formula  case  theory  remark  result
non-crystalline TiSi<sub>2</sub>O<sub>6</sub>  reaction Ti-O + NH3 → Ti-NH2 + H-O of one molecule with one Ti-O bond, at one 1.93 Å bond picked as typical, with the attacked Ti bonded to 5 O, and the leaving O to 3 Ti at angles of 92° and 128° to the bond  r2SCAN+rVV10  not checked against measurements; a learned potential made the glass; other bonds change too; the search is unsure in glasses with a metal  energy of the pre-reaction complex relative to the gas-phase molecule and the bare glass -1.25 eV
2HF-mediated cleavage of the Si–N bond in the SiO_xN_y cluster Si(OSiH<sub>3</sub>)<sub>2</sub>(NH<sub>2</sub>)–NHSiH<sub>3</sub> in aqueous solution  3 further explicit waters, etchant at 1 mol/L, its parts already together, associative path  LC-ωPBE-D3(BJ)/SMD//B3LYP-D4  this method missed its lab check; probably overstates the barrier, as another protonated group would leave first; rough, as its top isn't a saddle; ωB97M-V's Si-N barriers are far below those from measured etch rates  largest free energy barrier at 25 °C measured from the reactants or any preceding minimum 28.4 kJ mol⁻¹; log₁₀(k<sub>TST</sub>/s⁻¹) per bond (25 °C, [preassociated etchant] = 1 M) 7.8
O_i near the a-Al<sub>2</sub>O<sub>3</sub>/a-InGaZnO<sub>4</sub> interface  4.1 Å into the amorphous InGaZnO4 from interface 2, bonded to 1 Ga + 1 O + 1 Zn at charge 0, bonded to 1 Al + 2 In + 1 Zn at charge -2, Fermi level at the VBM of amorphous InGaZnO4, against O2 molecules  r2SCAN  one site in one model; not checked against measurements  E^f (q = 0) 0.91 eV
amorphous In-Ga-Zn oxide (In:Ga:Zn = 1:4:1)  O atom (bonded to 3 In and 1 Ga; 3.23 Å from the defect) at interstitial H (charge -1; as H on metal; nearest metals In at 1.9 Å, Ga at 1.9 Å, Zn at 2.6 Å, Ga at 2.8 Å and Zn at 3.1 Å)  r2SCAN  not checked against measurements; a learned potential made the glass; usually not the lowest form at this charge; includes a lasting rearrangement of the glass; without the cell's charged background, about 0.2 eV higher per unit of positive charge; with the core hole its sign may differ  initial-state O 1s core-level binding energy shift relative to the O average in the defect-free film 0.02 eV; O 1s binding energy shift without final-state effects, relative to the same atom in the absence of the defect 0.08 eV